## MnAuAg(1 1 0) slab (I4mm), film 4.7 angstroms in thickness
DFT (PBEsol) results
total magnetic moment per atom: 1.44 Bohr magnetons per atom

## VO2(1 1 0) slab (Cmcm), film 9.3 angstroms in thickness
WC results
total magnetic moment per atom: 0.33 Bohr magnetons per atom

## NiCu, (001)-oriented slab, roughly 12 Å in thickness, outermost Cu sites occupied by Ru
mBEEF results
total magnetic moment per atom: 0.62 Bohr magnetons per atom

## Pu4BiSb3 (Pm-3m)
BEEF-vdW results
total magnetic moment per atom: 2.53 Bohr magnetons per atom

## L12 TiCo3
r²SCAN+rVV10 results
remark: doubtful
total magnetic moment per atom: 0.70 Bohr magnetons per atom

## Co2Pt2Cu(0 1 0) slab (Imm2), film 7.2 angstroms in thickness
r2SCAN meta-GGA results
total magnetic moment per atom: 0.91 Bohr magnetons per atom

## Y2CrMnO6 (P21/c), (010) surface, 5.6 Å film
HSEsol results
remark: not the ground state
total magnetic moment per atom: 0.70 Bohr magnetons per atom

## RuFe2Al3 (P4/mmm)
PBEsol+SOC results
total magnetic moment per atom: 0.28 Bohr magnetons per atom

## UGeTe(1 0 0) slab (I4/mmm), film 8.1 angstroms in thickness
DFT (PBEsol) results
total magnetic moment per atom: 0.65 Bohr magnetons per atom

## MgV5Ru6, (001) film, about 13 Å thick ({110} on the underlying cubic axes), with Ni for the outermost Ru
HSE06 hybrid DFT results
total magnetic moment per atom: 0.45 Bohr magnetons per atom

## HfZrRu2Co8 (P-4m2)
mBEEF results
total magnetic moment per atom: 1.22 Bohr magnetons per atom

## CsVMo2O8 (P-3m1), (10-10) surface, 9.8 Å film
HSE06 hybrid DFT results
total magnetic moment per atom: 0.17 Bohr magnetons per atom

## GdAlO3 perovskite(1 0 0) slab, film 5.3 angstroms in thickness
HSE06 hybrid DFT results
total magnetic moment per atom: 1.40 Bohr magnetons per atom

## Mn3Co5Ni2(1 1 0) slab (P4/mmm), film 3.4 angstroms in thickness
HSE06 hybrid DFT results
remark: not the ground state
total magnetic moment per atom: 2.35 Bohr magnetons per atom

## RuCo2Ni2 (C2/m), (001) surface, 10.6 Å film
HSE12s results
remark: doubtful: the cells may be in different spin or electronic states, so their differences needn't come from the stated change
total magnetic moment per atom: 1.63 Bohr magnetons per atom

## NiV2O6(0 1 0) slab (Amm2), film 8.0 angstroms in thickness
r2SCAN meta-GGA results
total magnetic moment per atom: 0.22 Bohr magnetons per atom

## CoPt, (001)-oriented slab, roughly 7 Å in thickness, outermost Pt sites occupied by Ni
HSE06 hybrid DFT results
total magnetic moment per atom: 1.45 Bohr magnetons per atom

## Fe5Sb2As2 (Imm2)
r2SCAN meta-GGA results
total magnetic moment per atom: 1.36 Bohr magnetons per atom

## Pt3AgCu8, (001)-oriented slab, approximately 13 Å thick, {111} in cubic notation, with nickel replacing the outermost copper
DFT (PBEsol) results
total magnetic moment per atom: 0.05 Bohr magnetons per atom

## TiFeP (P-62m), (10-10) surface, 5.1 Å film
HSE06 hybrid DFT results
total magnetic moment per atom: 0.78 Bohr magnetons per atom

## MnAu6Ag2 (C2/m)
r2SCAN meta-GGA results
total magnetic moment per atom: 0.49 Bohr magnetons per atom

## SrRuTeO6 (P312)
mBEEF results
total magnetic moment per atom: 0.22 Bohr magnetons per atom

## KMnF3, (100) film, about 9 Å thick, with Cl for the outermost F
r2SCAN meta-GGA results
total magnetic moment per atom: 1.00 Bohr magnetons per atom

## FeTi2O5 (Cmcm), (001) surface, 5.0 Å film
r2SCAN meta-GGA results
total magnetic moment per atom: 0.50 Bohr magnetons per atom

## ZrVN2 (P4/mmm)
DFT (PBEsol) results
total magnetic moment per atom: 0.20 Bohr magnetons per atom

## HfZrCoSi2 (I-4m2)
HSE06 hybrid DFT results
total magnetic moment per atom: 0.33 Bohr magnetons per atom

## MnBiO4, (110)-oriented slab, approximately 8 Å thick, indexed in the unit cell of the ordered structure
DFT (PBEsol) results
total magnetic moment per atom: 0.33 Bohr magnetons per atom

## CoAg (P-3m1)
r2SCAN meta-GGA results
total magnetic moment per atom: 0.94 Bohr magnetons per atom

## SrAgCrTe3 (P21/m)
DFT-LDA results
total magnetic moment per atom: 0.50 Bohr magnetons per atom

## Ti4MnCo5(1 1 0) slab (P4/mmm), film 4.2 angstroms in thickness
DFT (PBEsol) results
total magnetic moment per atom: 0.45 Bohr magnetons per atom

## MnAu2Ag(1 0 0) slab (I-4m2), film 4.0 angstroms in thickness
r2SCAN meta-GGA results
total magnetic moment per atom: 1.18 Bohr magnetons per atom

## NiGaSi2O6 (R3)
BLYP results
total magnetic moment per atom: 0.12 Bohr magnetons per atom